First-principles data

Within DFT (PBEsol), Mg3As2 in Pn-3m is found to have a directionally averaged hole effective mass (harmonic mean) of 0.491 mₑ.
Li3P in P6/mmm was studied in r2SCAN+D3(BJ), where its directionally averaged hole effective mass (harmonic mean) equals 0.682 mₑ.
Bi2Sb2SeTe5 in Pm was studied in rev-vdW-DF2 (remark: doubtful: the gap is so narrow that the bands may be inverted), where its directionally averaged hole effective mass (harmonic mean) equals 0.096 mₑ.
A sheet of WS2 in P63/mmc (3 layers) was studied in DFT (PBE), where its directionally averaged hole effective mass (harmonic mean) equals 0.662 mₑ.
ZrTiCl8 in P2 was studied in PBE+D3(BJ) (remark: doubtful), where its directionally averaged hole effective mass (harmonic mean) equals 2.002 mₑ.
Within DFT (r2SCAN), AlB3N2P2 in Imm2 is found to have a directionally averaged hole effective mass (harmonic mean) of 0.932 mₑ.
Mg2SiGeO6 in R3 was studied in revPBE+D3(BJ) (remark: doubtful: the cell isn't fully relaxed), where its directionally averaged hole effective mass (harmonic mean) equals 2.364 mₑ.
ZnCd3Te2Se2 in Cmm2 was studied in DFT-LDA, where its directionally averaged hole effective mass (harmonic mean) equals 0.127 mₑ, its VRH shear modulus G equals 17.94 GPa, its Young's modulus (Voigt–Reuss–Hill average) equals 48.45 GPa, its frequency of the highest optical mode at Γ in the computed cell equals 194.7 cm-1 and its excess enthalpy over a mechanical mixture of P-43m ZnCd3Te4 and P-43m ZnCd3Se4 equals 16.19 meV atom⁻¹.
MgCdZn3S5 in R3m was studied in WC, where its directionally averaged hole effective mass (harmonic mean) equals 0.551 mₑ.
Within PBE+D3(BJ), a sheet of In4Te2SeS in Pm (2 layers) is found to have a directionally averaged hole effective mass (harmonic mean) of 1.650 mₑ.
Within r2SCAN+D3(BJ), an ultrathin sheet of BiSb5Te9 in Cm (number of layers: 2) is found to have a directionally averaged hole effective mass (harmonic mean) of 0.635 mₑ.
K2BiNbO6 in Fm-3m was studied in DFT (PBEsol) (remark: doubtful), where its directionally averaged hole effective mass (harmonic mean) equals 1.410 mₑ.
Sn2Si2SO7 in Cm was studied in SCAN, where its directionally averaged hole effective mass (harmonic mean) equals 1.097 mₑ.
ZnCdSn2O6 in Cm was studied in SCAN (remark: doubtful), where its directionally averaged hole effective mass (harmonic mean) equals 1.973 mₑ.
Ge4SnSiN8 in I-4 was studied in GLLB-SC (remark: doubtful), where its directionally averaged hole effective mass (harmonic mean) equals 1.699 mₑ.
Sc2AlInN4 in Cmmm was studied in optB88-vdW, where its directionally averaged hole effective mass (harmonic mean) equals 0.286 mₑ, its VRH shear modulus G equals 134.2 GPa, its Young's modulus (Voigt–Reuss–Hill average) equals 325.6 GPa, its frequency of the highest optical mode at Γ in the computed cell equals 638.7 cm-1 and its excess enthalpy over a mechanical mixture of Cmmm Sc3InN4 and Cmmm Al3InN4 equals 31.77 meV atom⁻¹.
Li4SrN2 in I41/amd was studied in vdW-DF-cx, where its directionally averaged hole effective mass (harmonic mean) equals 4.517 mₑ.
Within LAK, 2H-CdI2 in P-3m1 is found to have a directionally averaged hole effective mass (harmonic mean) of 0.688 mₑ.
Within DFT (PBEsol), YSc2AlN4 in P1 is found to have a directionally averaged hole effective mass (harmonic mean) of 0.402 mₑ and an excess enthalpy over a mechanical mixture of C2/m YSc3N4 and C2/m YAl3N4 of 66.97 meV atom⁻¹.
CsPbI2Br perovskite in P4/mmm was studied in PBE+D3(BJ), where its directionally averaged hole effective mass (harmonic mean) equals 0.146 mₑ.
Within GLLB-SC, a sheet of BN in P-6m2 (2 layers) is found to have a directionally averaged hole effective mass (harmonic mean) of 2.998 mₑ.
Ca2Ti2O5S in Amm2 was studied in PW91, where its directionally averaged hole effective mass (harmonic mean) equals 0.929 mₑ.
An ultrathin sheet of ZnPbCl6 was studied in DFT-LDA, where its directionally averaged hole effective mass (harmonic mean) equals 1.174 mₑ.
Sn4S5Se3 in R3m was studied in DFT-LDA, where its directionally averaged hole effective mass (harmonic mean) equals 0.989 mₑ.
CsRb3As4O8 in Pm was studied in DFT (PBEsol) (remark: doubtful), where its directionally averaged hole effective mass (harmonic mean) equals 3.707 mₑ.
Within PBE+D3(BJ), beta-PbO in Pbcm is found to have a directionally averaged hole effective mass (harmonic mean) of 2.232 mₑ.
LaYH6O6 in P-6 was studied in DFT-LDA, where its directionally averaged hole effective mass (harmonic mean) equals 0.953 mₑ and its excess enthalpy over a mechanical mixture of P63/m LaH3O3 and P63/m YH3O3 equals 11.16 meV atom⁻¹.
ZrSiC2 in R3m was studied in LAK, where its directionally averaged hole effective mass (harmonic mean) equals 0.760 mₑ.
GeSiS3O in P1 was studied in DFT (r2SCAN), where its directionally averaged hole effective mass (harmonic mean) equals 1.406 mₑ and its excess enthalpy over a mechanical mixture of I-4 GeSiO4 and I-4 GeSiS4 equals 53.01 meV atom⁻¹.
Within DFT-LDA, an ultrathin sheet of AlSe in C2/m (number of layers: 5) is found to have a directionally averaged hole effective mass (harmonic mean) of 0.836 mₑ.
In2GaAl2N5 in Imm2 was studied in DFT-LDA (remark: doubtful), where its directionally averaged hole effective mass (harmonic mean) equals 0.995 mₑ.
Within DFT (r2SCAN), Cs2PbCdBr5Cl in Pmmm is found to have a directionally averaged hole effective mass (harmonic mean) of 0.214 mₑ.